Simulation summary

1. the gas-phase dissociative electron attachment e⁻ + nHexNH2 → CH3CH2CH2CH2CH2CHNH2⁻ + H, parent molecule: hexylamine: B2GP-PLYP-D3(BJ)//ωB97X-D3(BJ) (remark: not checked against measurements) thermochemical threshold energy at 0 K 4.14 eV